First-principles data

At the hybrid DFT (HSE06) level, chalcopyrite copper gallium disulfide shows a calculated band gap of 2.2 eV. Experiment gives CuGaS2 (I-42d) a band gap of 2.43 eV (chalcopyrite, direct).
According to DFT (PBEsol), In5GaAs3Sb3 [#25] (+1.5% biaxial strain in the (100) plane) (remark: doubtful) has an extinction coefficient κ (λ = 589 nm) of 1.705.
According to hybrid DFT (HSE06), Zn3CdHg2S6 [#1] has a calculated E_g^dir of 1.990 eV, an arithmetic mean of the Voigt and Reuss shear moduli of 24.94 GPa, a polycrystalline Young's modulus (Hill) of 66.48 GPa, an isotropic Poisson ratio (VRH) of 0.333, a polycrystalline longitudinal sound velocity of 4.251 km s⁻¹ and a polycrystalline transverse sound velocity of 2.129 km s⁻¹.
According to hybrid DFT (HSE06), V4O9 [#62] (+1.5% uniaxial strain along [010], other dimensions held) (remark: doubtful: the run may have ended in a false, metastable or unconverged electronic or spin state) has an electronic density of states near the Fermi level (within about 0.4 eV) of 0.057 states/eV per atom, a spin polarization near the Fermi level of 100 % and a largest on-site spin moment of 1.107 μB.
According to r2SCAN-L, In2AlPAs2 [#6] (+1% uniaxial strain along [001]) has a calculated band gap of 0.7 eV.
At the evGW0@PBEsol level, Cs2Hg2Te3 [C2/m] shows a calculated E_g^dir of 1.075 eV.
At the DFT (PBEsol) level, FrAg2CuTe2 [C2/m] (on the lattice of FrAg2CuSe2) shows a Debye temperature derived from elastic moduli of 126.9 K.
According to TASK, Ge3H10Cl2N2O4 [#2] has an electron effective mass of 1.31 m_0.